## rocksalt CHf, +1.5% shear strain between [001] and [110]
DFT-PBE results
calculated band gap: 0.00 eV

## α-Sn (Fd-3m, no. 227), -2% biaxial strain in the (001) plane
DFT (LDA) results
calculated band gap: 0.00 eV
measured: unstrained Sn (α (gray tin), Fd-3m): band gap 0.0 eV (zero-gap)

## ordered Cd0.5Zn0.5Se0.5Te0.5 (P3m1, no. 156)
HSEsol results
calculated band gap: 0.68 eV

## alpha-LiAlO2 (R-3m)
GW (G0W0@PBE) results
calculated band gap: 9.25 eV